First-principles data

Compound	Symmetry	Theory	Absorption cross section per particle volume (C_abs/V) for a small sphere immersed in water, 400 to 700 nm [μm²/μm³]	Absorption cross section per particle volume (C_abs/V) for a small sphere immersed in water, 700 to 1350 nm [μm²/μm³]
SrPdSi2	Cmcm, no. 63	DFT-r2SCAN	24	8.8